First-principles data

Q: What does HSE06 give for LaScAl2O6 (#44) (+4.5% (010) biaxial strain)?
A: The calculated band gap is 5.3 eV.

Task: estimate the HSE06@PBE result for MgZn2CdO4 (#6).
Answer: calculated band gap 2.4 eV

Task: estimate the PBEsol result for In4Al2N5P (Cm) (+2.4% biaxial strain in the (001) plane).
Answer: calculated band gap 0.0 eV

Q: What does PBE0 give for HgZnTe2 (P3m1) (+1.5% uniaxial strain along [0001])?
A: The calculated band gap is 1.4 eV.

Q: What does GLLB-SC give for InGaO3 (#8)?
A: The calculated band gap is 2.7 eV.
In experiments on InGaO3 (β-Ga2O3 type, C2/m), the band gap is 3.3 eV (approximate).

Task: estimate the HSE06 result for ordered Sc0.5Al0.5N (#123) (biaxially strained by +2.4% in the (100) plane, cell otherwise fixed).
Answer: calculated band gap 1.8 eV

Task: estimate the PBEsol result for Ga4N3P (#38).
Answer: calculated band gap 0.0 eV

Task: estimate the revTPSS result for ordered Ge0.25Si0.75O2 (#156).
Answer: calculated band gap 5.1 eV